DFT-r2SCAN gives Cd2B2O5 (P-1) a one-dimensional rms displacement of Cd atoms at 298 K of 0.094 angstrom, a one-dimensional rms displacement of B atoms at 298 K of 0.090 angstrom and a one-dimensional rms displacement of O atoms at 298 K of 0.108 angstrom.

r2SCAN+U predicts that Sr8Fe2Ru2O13 (C2/m) has a one-dimensional rms displacement of Sr atoms at 298 K of 0.079 angstrom, a one-dimensional rms displacement of Fe atoms at 298 K of 0.066 angstrom, a one-dimensional rms displacement of Ru atoms at 298 K of 0.065 angstrom and a one-dimensional rms displacement of O atoms at 298 K of 0.089 angstrom.